Computed values

[r²SCAN] Cu2Au5Zn2 (space group C2/m): n(Cu 3d) per atom summed over filled states = 9.8, mean energy of the filled copper 3d states measured from the Fermi level = -2.62 eV, n(Au 5d) per atom summed over filled states = 9.8, mean energy of the filled gold 5d states measured from the Fermi level = -4.69 eV, n(Zn 3d) per atom summed over filled states = 10, mean energy of the filled zinc 3d states measured from the Fermi level = -7.75 eV
[r2SCAN+rVV10] Tl3Y2SbSe6 (space group C2/m): average electron effective mass = 0.23 m_0